According to anisotropic Eliashberg theory in r²SCAN, YRhSi (Pnma) has a superconducting temperature by anisotropic Eliashberg theory in r2SCAN, with any correction for spin-orbit coupling of 0.3 K.
At the anisotropic Eliashberg theory in r²SCAN level, Pd<sub>4</sub>Sc<sub>5</sub>Si<sub>6</sub> (#71) shows a superconducting temperature by anisotropic Eliashberg theory in r2SCAN, with any correction for spin-orbit coupling of 0.0 K.
According to anisotropic Eliashberg theory in r²SCAN, Al<sub>5</sub>Ti<sub>4</sub> (#139) has a superconducting temperature by anisotropic Eliashberg theory in r2SCAN, with any correction for spin-orbit coupling of 3.0 K.
At the anisotropic Eliashberg theory in r²SCAN level, Ga<sub>2</sub>Pd<sub>2</sub>Mg<sub>7</sub> (#12) shows a superconducting temperature by anisotropic Eliashberg theory in r2SCAN, with any correction for spin-orbit coupling of 0.0 K.
According to anisotropic Eliashberg theory in r²SCAN, ZrLa<sub>3</sub>O (#221) has a superconducting temperature by anisotropic Eliashberg theory in r2SCAN, with any correction for spin-orbit coupling of 3.4 K.
At the anisotropic Eliashberg theory in r²SCAN level, eta-Al<sub>2</sub>NiTi<sub>3</sub>O shows a superconducting temperature by anisotropic Eliashberg theory in r2SCAN, with any correction for spin-orbit coupling of 0.5 K.
According to anisotropic Eliashberg theory in r²SCAN, Y5Al2O2 (Imma) has a superconducting temperature by anisotropic Eliashberg theory in r2SCAN, with any correction for spin-orbit coupling of 0.5 K.
According to anisotropic Eliashberg theory in r²SCAN, NiCoSi<sub>4</sub> (#123) has a superconducting temperature by anisotropic Eliashberg theory in r2SCAN, with any correction for spin-orbit coupling of 0.0 K.